DFT results

Q: What does HSE06 give for the (010) surface of InGaS2 in P21/m (7.3 Å film)?
A: The average nearest-neighbor distance ⟨dNN⟩ is 2.348 Å, the z_max − z_min of the slab's atomic positions is 6.602 Å and the minimum distance between any two atoms is 2.152 Å.

Q: What does r²SCAN give for the (001) surface of Rh6Zn5B in Immm (6.1 Å film)?
A: The average nearest-neighbor distance ⟨dNN⟩ is 2.414 Å, the z_max − z_min of the slab's atomic positions is 4.651 Å and the minimum distance between any two atoms is 2.255 Å.